[LAK on r2SCAN geometries] amorphous In-Ga-Zn oxide (In:Ga:Zn = 2:3:1), Ga atom (bonded to 4 O; 3.75 Å from the defect) at interstitial H (charge -1; as H on metal; nearest metals In at 1.7 Å, In at 3.0 Å, Ga at 3.1 Å, Ga at 3.3 Å and Ga at 3.6 Å) (remark: such values missed their lab check; a learned potential made the glass; usually not the lowest form at this charge): C_Q (e²qQ/h) of ⁷¹Ga = 21.8 MHz
[r2SCAN] Ga2O3 (amorphous), Ga atom (bonded to 5 O at 1.82 to 1.99 Å), sample 5, generated by quenching, no defect introduced (remark: such values missed their lab check; a learned potential made the glass): C_Q (e²qQ/h) of ⁷¹Ga = 6.8 MHz, quadrupolar asymmetry parameter ηQ = 0.67